First-principles data

tetragonal Cs3 K1 S2 (space group P-4m2, tetragonal), Ba_Cs (site 2 of 3), 1 in 12 by PBEsol (remark: doubtful) -> net spin magnetisation per cell 0.103 Bohr magnetons, highest spin magnetic moment among all atomic sites 0.004 Bohr magnetons
wurtzite CdSe (space group P63mc), Cu substituting for Cd, 1 in 18 by r²SCAN+D3(BJ)-ATM -> net spin magnetisation per cell 0.920 Bohr magnetons, highest spin magnetic moment among all atomic sites 0.291 Bohr magnetons
K2NiF4-type Ca2SiO4, vanadium substitutional on Ca, 1 in 10 by r²SCAN -> net spin magnetisation per cell 3 Bohr magnetons, highest spin magnetic moment among all atomic sites 2.664 Bohr magnetons
orthorhombic Cd2SnO4, Li_Sn, 1 in 4 by PBEsol -> net spin magnetisation per cell 3 Bohr magnetons, highest spin magnetic moment among all atomic sites 0.376 Bohr magnetons
LiNbO3-type ZnSnO3 (space group R3c), Na substituting for Sn, 12.5% Na by r²SCAN -> net spin magnetisation per cell 3 Bohr magnetons, highest spin magnetic moment among all atomic sites 0.232 Bohr magnetons
AgPS4 (space group P-1), neutral S vacancy (site 2 of 4), 36-atom cell by r²SCAN+D4 (remark: doubtful) -> net spin magnetisation per cell 0.000 Bohr magnetons
RaCd2P2 (space group P-3m1), Ge substituting for P, 1 in 12 by LDA (remark: doubtful: the moment doesn't fit the electron count, so bands are partly filled on this k-mesh) -> net spin magnetisation per cell 0.530 Bohr magnetons, highest spin magnetic moment among all atomic sites 0.059 Bohr magnetons
AlNbO4 (space group I41md), Cd substituting for Al, 1 in 6 by PBEsol (remark: doubtful: the moment doesn't fit the electron count, so bands are partly filled on this k-mesh) -> net spin magnetisation per cell 0.726 Bohr magnetons, highest spin magnetic moment among all atomic sites 0.196 Bohr magnetons